Calculated properties

| Crystal | System | Functional | Remark | EB(Hf 4f7/2) − EB(substrate Hf 4f7/2) [eV] |
|---|---|---|---|---|
| fluorinated m-HfO2(-111) slab with 18.3 F atoms per nm² of surface | surface Hf atom (bonded to 4 F and 4 O; 2.3 Å below the adsorbate-free surface's top heavy atom) beside intact adsorbed H2O2, adsorbed at an areal density of 0.76/nm² | PBEsol ΔSCF on r²SCAN+rVV10 geometries | its lab check passed, but had no case like this; the surface is metastable, as it has a lower form; a bond of the surface opens; less sure for a transition metal in a compound | 1.05 |